First-principles data

| Formula | Symmetry | Case | Functional | Remark | E_surf [J/m^2] |
|---|---|---|---|---|---|
| MoPt3 | I4/mmm | (100) face, 3.9-Å-thick slab | hybrid DFT (HSE06) | doubtful: it includes the strain energy of another functional's geometry | 2.32 |
| Mn3Co3Si2 | R3m | (11-20) face, 9.8-Å-thick slab | DFT (r2SCAN) | - | 1.90 |
| ScAl2Si | I-4m2 | (100) face, 3.9-Å-thick slab | hybrid DFT (HSE06) | doubtful: it includes the strain energy of another functional's geometry | 1.29 |
| Co3Ni | Pmmn | (100) face, 4.0-Å-thick slab | DFT (r2SCAN) | doubtful: it includes the strain energy of another functional's geometry | 2.23 |